Calculated properties

Ag3Ni(PO4)2 in C2/m was studied in r2SCAN+U, where its Ni magnetic moment equals 1.74 μ_B. Within r2SCAN, tau-boride Hf2Co21B6 is found to have a Hf magnetic moment of -0.20 μ_B and a B magnetic moment of -0.09 μ_B. Within r2SCAN+rVV10, Cs2La2PaSe6 in C2/m is found to have a Pa magnetic moment of 0.96 μ_B. VMoF6 in R-3 was studied in r2SCAN+U, where its V magnetic moment equals 1.58 μ_B and its Mo magnetic moment equals 1.76 μ_B.